DFT results

MgCd2PAs(11-20) slab [P3m1, #156], d_slab = 8.4 Å by revPBE (remark: doubtful: it includes the strain energy of another functional's geometry) -> surface energy 0.43 J/m²
Pt [Fm-3m], (110) surface, 4.2 Å film by PBEsol (remark: doubtful: it includes the strain energy of another functional's geometry) -> surface energy 2.41 J/m² [experiment: Pt (Fm-3m): mean surface energy 2.28 J/m² (at the melting point)]
double perovskite LiBa2ReO6 [Fm-3m], (110) surface, 8.6 Å film by PBEsol -> surface energy 0.65 J/m²
lead sulphide(10-10) slab [P63mc, #186], d_slab = 14.2 Å by LDA (remark: doubtful: it includes the strain energy of another functional's geometry) -> surface energy 0.46 J/m²